| formula | space group | case | functional | remark | result |
|---|---|---|---|---|---|
| ZrRhPdCo | Pmmm | - | HSE06 | - | calculated bandgap 0.00 eV |
| Cu3IrIn8 | #221 | under 4.5 GPa pressure | HISS | doubtful | DOS near EF (about ±0.4 eV) 0.339 states/eV per atom |